Simulation summary

Formula; Space group; Method; Result
InMo3Te3; P63/m, No. 176; r2SCAN meta-GGA; heat of formation -0.30 eV/atom
Li3Pd4Be16Al; R3m, No. 160; r2SCAN meta-GGA; "shear modulus G 105 GPa; Young's modulus of elasticity 247 GPa"
Na3Sm5Rh5Ta3O24; P21/m, No. 11; r2SCAN meta-GGA; mean atomic volume 11.8 Å³/atom
Be2GeSiN4; I-4, No. 82; r2SCAN meta-GGA; "shear modulus G 170 GPa; Young's modulus of elasticity 407 GPa"